| formula | system | method | remark | result |
|---|---|---|---|---|
| bare anatase TiO2(101) | C atom (bonded to 2 H, C and Al; one of 2 alike) of intact adsorbed AlEt3, coverage 0.86 per nm² | r²SCAN+rVV10 | at best metastable, as a reacted form is lower | internuclear distance of the carbon-hydrogen bond 1.10 Å; bond distance R(C–C) 1.54 Å; internuclear distance of the carbon-aluminum bond 1.97 Å; height z (z = 0 at the top heavy atom of the adsorbate-free surface) 2.6 Å |
| zincblende InP | (P_In + O_P) complex, charge state +1, C_3v symmetry | DFT (r2SCAN) | further local modes may be missing | mean O–In distance over 3 neighbors of the defect O atom in a 64-site cell with one k-point 2.169 Å; average P–P bond length over 3 bonds to the defect P in a 64-site supercell with one k-point 2.272 Å; net μ_spin 0 Bohr magnetons |